Calculated properties

Crystal  Symmetry  Theory  Remark  Largest spin moment on one atom [μB]
SnCoNa2O4  P2/m, no. 10  HSE06  -  2.698
CaMnF6  R-3  WC  -  2.651
VCa3O4  P2/c, no. 13  PBEsol  -  2.114
Mn3Cd2SSe4  R3m, no. 160  PBEsol  not the ground state  4.368